DFT results

Compound; System; Functional; Remark; Result
vacant O site near the interface of SiO2 on both polar faces of GaN; amorphous SiO2 on GaN(0001) (Ga face), interface no. 1, 3.6 Å from the interface into the SiO2, site with 2 Si nearest neighbours; TASK; "one site in one model; a metastable level in HSE06; a nearby site is lower; a lower state of another sort isn't counted; not converged with the cell's size; the same calculation in HSE06 missed its lab check"; transition level above valence band of GaN (+2/+1) 2.39 eV
missing N atom near the interface of an Al2O3 film on GaN(0001); interface 2: N-polar GaN(000-1) against Al2O3, site 6.2 Å into GaN with 4 Ga neighbours; r2SCAN; "one site in one model; one charge is only metastable; the same calculation in HSE06 missed its lab check"; "transition level above valence band of GaN (+3/+2) -0.15 eV; transition level above valence band of GaN (+3/+1) -0.16 eV; transition level above valence band of GaN (+2/+1) -0.17 eV; transition level above valence band of GaN (0/-1) 2.52 eV"